Calculated properties

Th4CdGa3 in Imm2 | r²SCAN | magnetization M: 0.16 μB per atom
gold(III) sulfide in C2, no. 5 | r²SCAN+rVV10 | magnetization M: 0.00 μB per atom